[r²SCAN+rVV10] SOCl2 adsorbed on OH-terminated amorphous HfO2 (6.7 OH nm⁻²), undissociated, 0.84 molecules/nm² (remark: one small patch, and a learned potential made the glass; at best metastable, as a reacted form is lower in r2SCAN+rVV10): min. d(O–Hf), adsorbate O to surface Hf = 2.62 Å, smallest H-acceptor separation among surface-donated O-H···Cl hydrogen bonds = 2.39 Å, largest S-Cl bond length change, adsorbed minus free molecule = 0.064 Å, largest S-O bond length change, adsorbed minus free molecule = 0.012 Å